r2SCAN gives Ni4AgCuSn2 [R-3m] (+2.25% uniaxial strain along [0001]) a density of electronic states g(E) within roughly 0.2 eV on either side of the Fermi level of 0.493 states/eV per atom. r2SCAN predicts that trigonal CSi5 [P3m1, No. 156] has a density of electronic states g(E) within roughly 0.2 eV on either side of the Fermi level of 0.066 states/eV per atom, a Hill shear modulus of 72.93 GPa, a Young's modulus (Voigt–Reuss–Hill average) of 178.8 GPa, a C11 of 188.6 GPa, a C12 of 55.25 GPa and a C13 of 55.31 GPa. r2SCAN predicts that tetragonal VTaN [P4/nmm, No. 129] has a density of electronic states g(E) within roughly 0.2 eV on either side of the Fermi level of 0.460 states/eV per atom. PBE predicts that orthorhombic Ni3PdCo2Fe2 [Pmm2, No. 25] ([100]–[010] shear strain: +4.5%) has a density of electronic states g(E) within roughly 0.2 eV on either side of the Fermi level of 0.736 states/eV per atom, a degree of spin polarisation around EF of -56.89 % and a largest local spin magnetic moment μ_spin of 2.940 μ_B. r2SCAN+rVV10 gives PtMoS4 [P2/m] a density of electronic states g(E) within roughly 0.2 eV on either side of the Fermi level of 0.526 states/eV per atom. r2SCAN predicts that face-centered cubic palladium has a density of electronic states g(E) within roughly 0.2 eV on either side of the Fermi level of 2.014 states/eV per atom and an average vF of 2.976 10⁵ m/s. PBE gives rhombohedral Mn2PBr [R3m, No. 160] (under 2 GPa) (remark: not the ground state) a density of electronic states g(E) within roughly 0.2 eV on either side of the Fermi level of 0.620 states/eV per atom, an average vF of 1.862 10⁵ m/s, a degree of spin polarisation around EF of -66.74 % and a largest local spin magnetic moment μ_spin of 3.814 μ_B. PBE gives hexagonal PdWGe [P-62m, No. 189] (cell parameters taken from TiPdGe) a density of electronic states g(E) within roughly 0.2 eV on either side of the Fermi level of 0.783 states/eV per atom. WC+SOC predicts that tetragonal Ru2LaSi2 [I4/mmm, No. 139] has a density of electronic states g(E) within roughly 0.2 eV on either side of the Fermi level of 0.447 states/eV per atom. PBE gives Mo3Ru3Ge2Si [P-6] a density of electronic states g(E) within roughly 0.2 eV on either side of the Fermi level of 1.038 states/eV per atom. PBE gives L12 MnPt3 [Pm-3m] (remark: doubtful) a density of electronic states g(E) within roughly 0.2 eV on either side of the Fermi level of 0.848 states/eV per atom and an average vF of 3.746 10⁵ m/s. PBE predicts that trigonal NiRhRu2 [P3m1, No. 156] has a density of electronic states g(E) within roughly 0.2 eV on either side of the Fermi level of 1.270 states/eV per atom, a polarization-averaged intraband plasma energy of 6.256 eV, an intraband plasma energy for polarisation parallel to the basal plane of 6.488 eV, a Drude plasma energy ħω_p along the c axis of 5.762 eV, a mean ρ0 × λ over crystal directions of 5.628 10⁻¹⁶ Ω m² and a resistivity–mean free path product in the basal plane of 5.418 10⁻¹⁶ Ω m².